According to DD-PBE0 on HSE06 geometries, a Tc-on-Si substitution in beta-N₄Si₃ [P6₃/m, No. 176] (charge +1, spin 1, about Cs symmetry, nucleus: Si with 4 N at 1.72 to 1.73 Å, 3.0 Å from the atom with the most spin, mean of 2 alike) has a Voronoi spin population of the atom of 0.011 electrons.
At the optB88-vdW on rev-vdW-DF2 geometries level, an ordered monolayer of the alcohol C4H10O (R-OH → RO* + ½ H2, R = butyl) on adsorbate-free TiN(100) (4.48 × 10¹⁴ molecules/cm², 2 per cell) (remark: not checked against measurements; noisy by about 0.05 eV) shows a work function Φ of the uncoated substrate of 3.19 eV.
According to PBEsol on HSE06 geometries, a defect pair of a Sn-on-In substitution and a P-site vacancy in zinc-blende InP [F4̄3m, No. 216] (charge +1, spin 1/2, about Cs symmetry, nucleus: P with 3 In at 2.56 to 2.57 Å and 1 Sn at 2.61 Å, 4.91 Å from the atom with the most spin, mean of 2 alike) (remark: this charge is never the stable one) has a Voronoi spin population of the atom of 0.049 electrons.
According to harmonic transition-state theory on optB88-vdW//rev-vdW-DF2, the reaction Ru(cymene)(tmm)* → Ru(CH2C(CH)CH2)(cymene)* + H* on Ru(0001) precovered with 3.8 NH per nm² (1.59 nm² cell, cymene: p-cymene, tmm: trimethylenemethane) (remark: the same calculation in rev-vdW-DF2 missed its lab check on clean surfaces' barriers; any barrier to entering the layer is left out; may be too fast, as any rise to the separated fragments isn't counted) has a log₁₀ of the reaction probability per gas-surface collision at 300 °C, without blocking by the layer of -0.4.
According to HSE, a defect pair of a N-on-O substitution and an Y-on-Hf substitution in HfO₄Zr [Pc, No. 7] (polar orthorhombic phase, Hf and Zr in alternate (001) planes, charge +3, spin 1/2, on the O site with 2 Hf and 1 Zr at a mean 2.11 Å, about C1 symmetry, nucleus: N with 2 O at 1.33 to 1.35 Å, 2 Zr at 2.26 to 2.74 Å and 1 Y at 2.34 Å, part of the defect and with the most spin) has a nitrogen-14 hyperfine interaction tensor eigenvalue closest to zero of -2.85 MHz, a ¹⁴N principal hyperfine coupling constant (middle by magnitude) of -4.46 MHz, an A(¹⁴N) principal value (largest in magnitude) of 98.7 MHz and a core spin-polarisation contribution to the ¹⁴N Fermi contact term of -33.5 MHz.
At the PBEsol on rescaled r2SCAN geometries level, the He interstitial in Ti [P6₃/mmc, No. 194] (alternative low-energy site, He coordinated by 4 Ti, 1.65 Å from the nearest ideal Ti position) (remark: not checked against measurements) shows an energy above the r2SCAN ground-state configuration (He coordinated by 3 Ti, ZPE not included) of 0.19 eV.
According to r2SCAN+rVV10, the reaction Ge-Se + H2 → Ge-H + H-Se of one molecule with one Ge-Se bond in GeSe₂ with an amorphous structure (breaking one 2.53 Å bond, chosen for its low saddle-point energy, between an attacked Ge with 3 Se ligands and a leaving Se linking 2 Ge at an angle of 89°) (remark: a learned potential made the glass) has a zero-point energy correction to the pre-reaction complex energy (relative to the free gas and the empty glass) of 0.08 eV, a ΔZPE‡ relative to the separated gas molecule and glass host of 0.08 eV and a ZPE correction to the reaction energy (from the gas-phase molecule and pristine glass) of 0.13 eV.
According to LAK on r2SCAN geometries, a Ga atom (bonded to 4 O; 3.42 Å from the defect) at interstitial H (charge -1; as a hydroxyl; nearest metals Ga at 2.4 Å, In at 2.6 Å, Ga at 2.6 Å, Ga at 2.9 Å and In at 3.2 Å) in amorphous In-Ga-O with In:Ga = 1:5 (remark: such values missed their lab check; a learned potential made the glass; metals trap two of the electrons, and in HSE06 such forms are almost never as stable as charge +1; includes a lasting rearrangement of the glass) has a gallium-71 quadrupolar coupling C_Q of -9.8 MHz.
According to HSE06 at r2SCAN's lattice, a defect pair of a Si-on-Hf substitution and a Zr-on-Hf substitution in monoclinic HfO₂ [P2₁/c, No. 14] (charge -1, C1 symmetry, local vibrational mode: the 2nd highest of 2, mainly a stretch of O-Si) (remark: its lab check passed, but had no case like this; may lie within the host's longitudinal optical band) has a harmonic frequency ω of 854 cm⁻¹.
According to PBEsol on rescaled r2SCAN geometries, the N interstitial in AlNi₃ [Pm3̄m, No. 221] (preferred site, N with 6 Ni nearest neighbors, NH₃ as N source and H₂ as by-product) (remark: not checked against measurements; run without spin, though r2SCAN would give the crystal moments) has a solution energy E_sol excluding zero-point energy of 0.58 eV and a solution energy E_sol with r²SCAN ZPE of 0.19 eV.
At the ωB97M-V//ωB97X-D3(BJ) level, the gas-phase dissociation LaCl2(OSiMe3)⁻ → LaCl2 + OSiMe3⁻ (remark: not checked against measurements) shows an energy change on dissociation at 0 K of 3.98 eV.
According to DD-PBE0 on HSE06 geometries, a Ru-on-Al substitution in 2H-AlN (charge 0, spin 1/2, about C1 symmetry, nucleus: Al with 4 N at 1.88 to 1.90 Å, 3.13 Å from the atom with the most spin) (remark: the isotropic part lacks core polarization) has an isotropic hyperfine parameter a for ²⁷Al of 8.57 MHz and a b(²⁷Al) = (A_∥ − A_iso)/2 of 0.85 MHz.
At the HSE level, a Si dangling bond (backed by one Ge, one O and one Si) with As in place of the Si near the interface of HfO2/SiO2 on Si0.5Ge0.5(001) strained to Si (0.6 Å into the Si₀.₅Ge₀.₅ from interface 1, its upper (001) face against SiO₂) (remark: one site in one model; one charge is only metastable; this method missed its lab check) shows an E_t − E_v (0/-1), Si₀.₅Ge₀.₅ of 1.01 eV and an E_t − E_v (0/-2), Si₀.₅Ge₀.₅ of 0.87 eV.
At the DD-PBE0 on HSE06 geometries level, a defect pair of a C-on-N substitution and a C-on-N substitution in h-BN (experimental lattice parameters, charge state -1, S = 1/2, approximately C_2v symmetry) shows a N↑ − N↓ summed over all B atoms of 0.17 electrons, a N↑ − N↓ summed over all C atoms of 0.67 electrons and a N↑ − N↓ summed over all N atoms of 0.16 electrons.
At the ωB97X-D3(BJ) level, the metathesis reaction Ta(CH₃O)₅(g) + SiH₃N(CH₃)₂(g) → Ta(N(CH₃)₂)(CH₃O)₄(g) + SiH₃OCH₃(g) shows an entropy of reaction at 298 K and 1 bar of -10.7 J/(mol K) and a reaction zero-point energy change ΔE_ZPE of 0.0 kJ/mol.
According to r²SCAN, an O atom (bonded to 2 In and 1 Zn; 2.91 Å from the defect) at an O vacancy (charge 0; the missing O was bonded to 3 In and 1 Zn; nearest metals Zn at 1.8 Å, In at 1.8 Å, In at 2.5 Å, In at 2.7 Å and Zn at 3.8 Å) in amorphous In-Zn-O with In:Zn = 2:1 (remark: such values missed their lab check; a learned potential made the glass) has a ¹⁷O quadrupolar coupling constant C_Q of 5.45 MHz and a quadrupole asymmetry parameter η of 0.80.